Calculated properties

* breakdown of CHCHCCCHCHC already adsorbed on iridium (211) into CCHCHC* and CHCHC*: r2SCAN+rVV10//rev-vdW-DF2 (remark: the same calculation in rev-vdW-DF2 missed its lab check) energy barrier for the surface reaction from the adsorbed initial state 1.26 eV
* SiH4(ads) → SiH3(ads) + H(ads) on NiSi(111) with mixed Ni/Si termination: rev-vdW-DF2 (remark: this method missed its lab check; the saddle is mainly another motion than the bond's breaking) energy barrier for the surface reaction from the adsorbed initial state 0.20 eV, TS energy vs. gas-phase reactant -0.07 eV
* surface reaction CH3C(CH3)C(CH3)CH3_ads → CH3C(CH2)C(CH3)CH3_ads + H_ads on single-crystal Ru(0001): rev-vdW-DF2 (remark: this method missed its lab check) energy barrier for the surface reaction from the adsorbed initial state 0.21 eV, TS energy vs. gas-phase reactant -0.98 eV
* reaction SiH2SiH2* → 2 SiH2* on Ni-terminated δ-Ni2Si(100) (axes b < a < c): r2SCAN+rVV10//rev-vdW-DF2 (remark: the same calculation in rev-vdW-DF2 missed its lab check) energy barrier for the surface reaction from the adsorbed initial state 0.48 eV
* the reaction Al(CH3CH(CH2)CH3)3F* → Al(CH3CH(CH2)CH3)3* + F* on Al-terminated γ-TiAl(110): r2SCAN+rVV10//rev-vdW-DF2 (remark: the same calculation in rev-vdW-DF2 missed its lab check; only an estimate, as no saddle converged; the slab's lower magnetic state isn't used) energy barrier for the surface reaction from the adsorbed initial state 1.21 eV
* C-Si bond scission in adsorbed SiC to give C* + Si* on Al/Ir-terminated IrAl(110): r2SCAN+rVV10//rev-vdW-DF2 (remark: the same calculation in rev-vdW-DF2 missed its lab check) energy barrier for the surface reaction from the adsorbed initial state 0.49 eV
* SiH3SiH* dissociation to SiH3* + SiH* on NiSi2(111)-Si: r2SCAN+rVV10//rev-vdW-DF2 (remark: the same calculation in rev-vdW-DF2 missed its lab check) energy barrier for the surface reaction from the adsorbed initial state 0.31 eV
* elementary step SiHCl* → SiCl* + H* on the Si-terminated (011) surface of PtSi (axes b < a < c): RPBE//rev-vdW-DF2 energy barrier for the surface reaction from the adsorbed initial state 0.47 eV
* splitting of chemisorbed CH3CH(CH3)N into adsorbed CH3C(CH3)N and a hydrogen adatom on Al-terminated θ-CuAl2(001): r2SCAN+rVV10//rev-vdW-DF2 (remark: the same calculation in rev-vdW-DF2 missed its lab check) energy barrier for the surface reaction from the adsorbed initial state 1.01 eV
* loss of one H atom from adsorbed CH3CCH to the surface, forming CH3CC* and H*, on Al-terminated Al3Ta(110): optB88-vdW//rev-vdW-DF2 (remark: the same calculation in rev-vdW-DF2 missed its lab check) energy barrier for the surface reaction from the adsorbed initial state 1.32 eV, TS energy vs. gas-phase reactant -0.35 eV
* CH3N(CH2)CH3(ads) → CH3N(CH)CH3(ads) + H(ads) on RhAl(110) with mixed Al/Rh termination: rev-vdW-DF2 (remark: this method missed its lab check) energy barrier for the surface reaction from the adsorbed initial state 0.68 eV
* decomposition of surface-bound Ti(CH3) to Ti* and CH3* on Al-terminated Al3Ti (110): r2SCAN+rVV10//rev-vdW-DF2 (remark: the same calculation in rev-vdW-DF2 missed its lab check) energy barrier for the surface reaction from the adsorbed initial state 0.96 eV
* Al(Me-amd)I* → Al(Me-amd)* + I* on the Al/Sc-terminated Al3Sc(111) surface, Me-amd: N,N'-dimethylacetamidinate: r2SCAN+rVV10//rev-vdW-DF2 (remark: the same calculation in rev-vdW-DF2 missed its lab check) energy barrier for the surface reaction from the adsorbed initial state 0.14 eV
* surface reaction CHCHC_ads → CCHC_ads + H_ads on single-crystal Ni(111): optB88-vdW//rev-vdW-DF2 (remark: the same calculation in rev-vdW-DF2 missed its lab check) energy barrier for the surface reaction from the adsorbed initial state 0.84 eV
* Ti(NH)Br2(ads) → TiNBr2(ads) + H(ads) on TiN(100) with mixed N/Ti termination: r2SCAN+rVV10//rev-vdW-DF2 (remark: the same calculation in rev-vdW-DF2 missed its lab check) energy barrier for the surface reaction from the adsorbed initial state 1.24 eV
* CH3C(CH2)CH3_ads → CH3C(CH2)CH2_ads + H_ads on silicon-terminated tetragonal WSi2(112): r2SCAN+rVV10//rev-vdW-DF2 (remark: the same calculation in rev-vdW-DF2 missed its lab check) energy barrier for the surface reaction from the adsorbed initial state 0.74 eV, TS energy vs. gas-phase reactant -0.69 eV